CuAu-ordered AlGaN2 by DFT-HSE06 (remark: doubtful: it includes the strain energy of another functional's geometry) => excess enthalpy over a mechanical mixture of F-43m AlN and F-43m GaN 0.970 meV/atom